Computed values

Q: What does ωB97X-D3(BJ) give for gaseous SiF3Br⁻ (doublet, anion of: bromotrifluorosilane)?
A: The length of the shortest bond between central Si and ligand F is 1.627 Å, the longest centre–ligand distance r_max(Si–F) is 1.662 Å, the Si–Br separation is 2.546 Å, the smallest angle subtended at silicon by its bromine and fluorine neighbours is 94 degrees, the largest ∠Br–Si–F is 160 degrees and the minimum bond angle θ(F–Si–F) is 98 degrees.

Task: estimate the PBE0-D3(BJ) result for gaseous SiF3(hfac) (hfac: hexafluoroacetylacetonato).
Answer: shortest centre–ligand Si–F bond length 1.579 Å, max. Si-F bond length (central atom to ligand) 1.592 Å, shortest centre–ligand Si–O bond length 1.699 Å, max. Si-O bond length (central atom to ligand) 2.020 Å, intrinsic atomic orbital partial charge on the central silicon 2.02 e and central-atom Si charge from Bader charge analysis 3.34 e

Q: What does ωB97X-D3(BJ) give for gaseous SiF3(SH)⁻ (doublet, in loosely held pieces, anion of: trifluoro(sulfanyl)silane)?
A: The closest Si-F distance is 1.613 Å and the Si–S separation is 1.999 Å.